Computed values

Fe2LaAsN [Cmcm] by r2SCAN => average Bader charge of La 1.70 e, average Bader charge of Fe 0.54 e, average Bader charge of As -1.14 e, average Bader charge of N -1.63 e
Pd2FrF5 [Imma] by r2SCAN => average Bader charge of Fr 0.96 e, average Bader charge of Pd 1.21 e, average Bader charge of F -0.68 e
C18H18N4O6 [P1] by r2SCAN+rVV10 => average Bader charge of C 0.32 e, average Bader charge of H 0.15 e, average Bader charge of O -0.98 e, average Bader charge of N -0.65 e
ZrCsBS4 [P21/m] by r2SCAN => average Bader charge of Cs 0.84 e, average Bader charge of Zr 2.20 e, average Bader charge of B 1.61 e, average Bader charge of S -1.16 e
ScAgS2 [R3m] by r2SCAN => average Bader charge of Ag 0.45 e, average Bader charge of Sc 1.86 e, average Bader charge of S -1.16 e
Yb4YO10B3 [Cm] by r2SCAN => average Bader charge of Yb 1.66 e, average Bader charge of Y 2.24 e, average Bader charge of B 2.38 e, average Bader charge of O -1.60 e
Co9FeCr2 [P4/mmm] by r2SCAN => average Bader charge of Cr 0.75 e, average Bader charge of Fe 0.31 e, average Bader charge of Co -0.20 e
Ga4Cu3NiY2 [P-4m2] by r2SCAN => average Bader charge of Y 1.74 e, average Bader charge of Ni -0.58 e, average Bader charge of Cu -0.64 e, average Bader charge of Ga -0.24 e
C12H10Cu3N36O2 [P-1] by r2SCAN+rVV10 => average Bader charge of Cu 1.20 e, average Bader charge of C 1.65 e, average Bader charge of O -1.22 e, average Bader charge of N -0.74 e, average Bader charge of H 0.56 e
AgNi9Fe2 [P4/mmm] by r2SCAN => average Bader charge of Fe 0.52 e, average Bader charge of Ni -0.09 e, average Bader charge of Ag -0.18 e
BiPbTlS3 [P21/m] by r2SCAN+rVV10 => average Bader charge of Tl 0.60 e, average Bader charge of Pb 1.04 e, average Bader charge of Bi 1.36 e, average Bader charge of S -1.00 e
Al4MnLa [Cmcm] by r2SCAN => average Bader charge of La 1.22 e, average Bader charge of Mn -1.40 e, average Bader charge of Al 0.05 e
K2Li4AsP [Pmm2] by r2SCAN => average Bader charge of K 0.74 e, average Bader charge of Li 0.85 e, average Bader charge of As -2.42 e, average Bader charge of P -2.45 e
Zr3Hf2Sc2 [C2/m] by r2SCAN => average Bader charge of Sc 0.95 e, average Bader charge of Hf -0.51 e, average Bader charge of Zr -0.28 e
EuAu3(CN)6·3H2O [P63/mcm] by r2SCAN+rVV10 => average Bader charge of Eu 2.17 e, average Bader charge of Au 0.37 e, average Bader charge of C 0.90 e, average Bader charge of O -1.24 e, average Bader charge of N -1.45 e, average Bader charge of H 0.63 e
RhSrN [P42/mmc] by r2SCAN => average Bader charge of Sr 1.45 e, average Bader charge of Rh -0.15 e, average Bader charge of N -1.30 e